DFT results

| Compound | Case | experiment | Theory | Remark | Result |
|---|---|---|---|---|---|
| silicon-rich amorphous SiN:H containing 13 at.% hydrogen (modeled as Si52N56H16) | reaction Si-N + HF → Si-F + H-N of one molecule with one Si-N bond, representative scissile bond of 1.75 Å, attacked Si center 4-fold coordinated by N, departing N 3-fold by Si, angled 118° and 127° from that bond | - | r2SCAN+rVV10 | not checked against measurements; the glass is a bond-switching model | insertion energy of the intact molecule from the gas phase to a site beside the bond in the empty glass -0.62 eV |
| splitting of adsorbed TaBr5 into adsorbed TaBr4 and one bromine adatom on the nitrogen-terminated (10-11) plane of epsilon-phase TaN | - | - | harmonic transition-state theory on r2SCAN+rVV10//rev-vdW-DF2 | the same calculation in rev-vdW-DF2 missed its lab check on barriers; it probably has a faster way to split; a reactant or product has no intact minimum | lg(k_rev/s⁻¹) at 300 °C, site-normalised, unit coverages -6.3 |
| reaction MoH4(g) + e⁻ → MoH3⁺(g, rearranged) + H⁻(g) + e⁻ | - | - | ωB97M-V//ωB97X-D3(BJ) | not checked against measurements | thermodynamic threshold energy at 0 K 9.19 eV |
| antipolar o-HfO2 (100) film (Pbca, freestanding, 6 cation layers thick) | hkl in the 10.0 × 5.2 × 5.0 Å cell setting, 2 H2O/26 Å² adsorbed on each face | - | r2SCAN+rVV10 | not checked against measurements | mean d(M–O_4c) at the surface 2.16 Å; average Bader charge of 4-fold coordinated surface O -1.33 e; average bond length d_avg between surface OH and its 1 coordinating cation 1.99 Å; average net charge from Bader analysis of surface OH coordinated to 1 metal center -0.66 e; mean bond distance from surface OH to its 2 neighbouring cations 2.14 Å; mean Bader charge of surface μ_2-OH -0.67 e |
| gas-phase reaction H2O + SiF(OSiH3)3 → HF + Si(OH)(OSiH3)3 | second reactant: a molecular model of a fluoride; surface modeled: silica | - | ωB97M-V//ωB97X-D3(BJ) | not checked against measurements | enthalpy of the singlet transition state relative to the separated reactants at 298 K 97.8 kJ/mol |
| reaction CH3C* → CH3* + C* on Si-terminated C54-TiSi2(111) | - | - | harmonic transition-state theory on r2SCAN+rVV10//rev-vdW-DF2 | the same calculation in rev-vdW-DF2 missed its lab check on barriers | log10 of the rate constant of the forward reaction in s⁻¹ at 200 °C -0.7; log10 of the rate constant of the forward reaction in s⁻¹ at 300 °C 1.7; log10 of the rate constant of the forward reaction in s⁻¹ at 400 °C 3.4 |
| Me-amd adsorbed on Al/Ni-terminated NiAl(110) precovered with 12.8 Al per nm² | 0.94 nm² cell, Me-amd: N,N'-dimethylacetamidinate | - | rev-vdW-DF2 | this method missed its lab check on clean surfaces | E_form (ref. CH4(g), NH3(g), H2(g)) 2.88 eV; shift in adsorption energy vs. the clean surface (positive if weaker) -0.30 eV |
| amorphous Si2N2O surface model with NH2, OH and NH groups at respective areal densities of 1.7, 3.4 and 3.4 nm⁻² | reaction O-H* + SiH3Cl → O-SiH3* + HCl, 1.18 nm² of surface per supercell | - | r2SCAN+rVV10 | this method missed its lab check on barriers; its edge-sharing tetrahedra may be unusually reactive; one patch of a glass that a learned potential made; the slab has a lower form | reaction barrier from the adsorbed state 0.65 eV; ΔE_TS (vs. separated reactants) 0.20 eV |
| gaseous OsO2F⁻ | singlet, anion of: fluorodioxoosmium | - | ωB97X-D3(BJ) | - | harmonic frequency 1 of 6 (lowest to highest) 176 cm^-1; harmonic frequency 2 of 6 (lowest to highest) 232 cm^-1; harmonic frequency 3 of 6 (lowest to highest) 277 cm^-1; harmonic frequency 4 of 6 (lowest to highest) 580 cm^-1; harmonic frequency 5 of 6 (lowest to highest) 936 cm^-1; harmonic frequency 6 of 6 (lowest to highest) 1040 cm^-1 |
| C15 Au2Pb | - | a = 7.93 Å (cF24) | r2SCAN | - | lattice parameter along the a axis 8.042 Å |
| SiO2 on Si0.5Ge0.5(001) strained to Si | O atom (bonded to 2 Si at 1.61 to 1.67 Å with an angle of 134°; 3.0 Å from the defect's centre; 1.4 Å into the amorphous SiO2 from the interface) at a Si dangling bond (backed by two Si and one Ge, a centre of the Pb family) with B in place of the Si (charge -1; spin moment 1 μB; 1.1 Å into the Si0.5Ge0.5 from the interface) in a stack | - | HSE06 | one small model of the interface; the alloy is an ordered stand-in | O IAO charge (ground state) -0.91 e |
| vapor-phase ligand metathesis of VOCl3 with Si2H6 giving VH(O)Cl2 and SiH3SiH2Cl | - | - | transition-state theory with Eckart tunneling on ωB97M-V//ωB97X-D3(BJ) | not checked against measurements | log10 per-collision reaction probability (HPL, 100 °C) -18.7; log10 per-collision reaction probability (HPL, 200 °C) -15.8; log10 per-collision reaction probability (HPL, 300 °C) -14.0; log10 per-collision reaction probability (HPL, 400 °C) -12.6 |